Computed values

MoNbW(010) surface (space group Fmm2) (slab thickness = 4.5 Å) was studied in DFT-PBE, where its density of states within about 0.2 eV of the Fermi level equals 1.025 states/eV per atom.